Simulation summary

We ran CCSD(T)//ωB97X-D3(BJ) on the electron-induced dipolar dissociation of gaseous ScCl3(CO) into Cl⁻ and ScCl2(CO)⁺ (remark: not checked against measurements) and found that its thermodynamic threshold energy at 0 K is 8.47 eV. We ran PBE0-D3(BJ)//ωB97X-D3(BJ) on the gas-phase dissociative electron attachment e⁻ + BMeBr2 → BBr2 + CH3⁻ (remark: not checked against measurements) and found that its thermodynamic threshold energy at 0 K is 4.44 eV. We ran r2SCAN-D4//ωB97X-D3(BJ) on the gas-phase dissociative electron attachment e⁻ + SO2Br2 → SO2Br + Br⁻ (remark: not checked against measurements) and found that its thermodynamic threshold energy at 0 K is -1.49 eV. We ran ωB97M-V//ωB97X-D3(BJ) on the gas-phase reaction e + GeHBr2 → GeHBr + Br⁺ + 2e (remark: not checked against measurements) and found that its thermodynamic threshold energy at 0 K is 13.61 eV. We ran PBE0-D3(BJ)//ωB97X-D3(BJ) on the gas-phase dissociative ionization e⁻ + IrCp(CO)(OH2) → IrCp(OH2) + CO⁺ + 2 e⁻ (remark: not checked against measurements; a ground state's spin is unsure) and found that its thermodynamic threshold energy at 0 K is 17.01 eV. We ran ωB97M-V//ωB97X-D3(BJ) on the gas-phase ion-pair formation e⁻ + SMe → CH3⁺ + S⁻ + e⁻ (parent molecule: methanethiyl radical) (remark: not checked against measurements) and found that its thermodynamic threshold energy at 0 K is 10.79 eV. We ran ωB97M-V//ωB97X-D3(BJ) on the gas-phase electron-impact dissociative ionization OsH + e⁻ → Os⁺ + H + 2e⁻ (remark: not checked against measurements) and found that its thermodynamic threshold energy at 0 K is 11.13 eV. When the gas-phase dissociative ionization e⁻ + GaMe2(NCO) → GaMe(NCO) + CH3⁺ + 2 e⁻ is calculated with ωB97M-V//ωB97X-D3(BJ) (remark: not checked against measurements), the thermodynamic threshold energy at 0 K is 12.96 eV. We ran ωB97M-V//ωB97X-D3(BJ) on BCl2⁺ formation from gas-phase BCl2I (e⁻ + BCl2I → BCl2⁺ + I + 2e⁻) (remark: not checked against measurements) and found that its thermodynamic threshold energy at 0 K is 10.61 eV. When the gas-phase dissociative ionization e⁻ + PHMe → PMe⁺ + H + 2 e⁻ is calculated with r2SCAN-D4//ωB97X-D3(BJ) (remark: not checked against measurements), the thermodynamic threshold energy at 0 K is 12.11 eV. We ran ωB97M-V//ωB97X-D3(BJ) on the gas-phase DEA reaction AgCl(NH3) + e⁻ → Ag(NH3) + Cl⁻ (remark: not checked against measurements) and found that its thermodynamic threshold energy at 0 K is 0.70 eV. We ran PBE0-D3(BJ)//ωB97X-D3(BJ) on the gas-phase dissociative ionization e⁻ + TaOBr2 → TaOBr + Br⁺ + 2 e⁻ (remark: not checked against measurements; a ground state's spin is unsure) and found that its thermodynamic threshold energy at 0 K is 16.29 eV.